First-principles data

Task: estimate the r²SCAN result for wurtzite boron monophosphide [P63mc] (-0.8% [11-20] uniaxial strain).
Answer: strain energy 1.052 meV per atom and σ (uniaxial, tension positive) -3.455 GPa

Task: estimate the PET-OMat-S (machine-learned potential) result for InAl2NAs2 [P3m1] (-1.5% biaxial strain in the (0001) plane, other dimensions held).
Answer: strain energy 5.594 meV per atom and average in-plane stress (σxx + σyy)/2 (tensile > 0) -2.957 GPa

Task: estimate the MS-PBEl result for BaCa2P2 [P-3m1] (+3% uniaxial strain along [11-20], other dimensions held).
Answer: strain energy 5.914 meV per atom and σ (uniaxial, tension positive) 1.987 GPa

Q: What does r²SCAN give for Zn2SnSiO6 [R3] (+3.6% biaxial strain in (11-20), no Poisson relaxation)?
A: The strain energy is 37.08 meV per atom and the average in-plane stress (σxx + σyy)/2 (tensile > 0) is 15.41 GPa.

Q: What does PBEsol give for In5P2As2Sb [Cm] (-0.8% uniaxial strain along [100])?
A: The strain energy is 0.485 meV per atom and the σ (uniaxial, tension positive) is -0.688 GPa.

Q: What does mBEEF give for tin hafnium oxide (SnHfO3) [R3m] (-4.5% biaxial strain in (0001), no Poisson relaxation)?
A: The strain energy is 77.27 meV per atom and the average in-plane stress (σxx + σyy)/2 (tensile > 0) is -20.32 GPa.

Q: What does AM05 give for LiScAlBiO6 [R3] (ε = +3% along [1-100], all other strain components zero)?
A: The strain energy is 6.732 meV per atom and the σ (uniaxial, tension positive) is 6.217 GPa.

Task: estimate the r²SCAN result for magnesium zinc cadmium telluride (Mg2ZnCdTe4) [Pm] (+2.4% biaxial strain in (001), no Poisson relaxation).
Answer: strain energy 10.45 meV per atom and average in-plane stress (σxx + σyy)/2 (tensile > 0) 2.018 GPa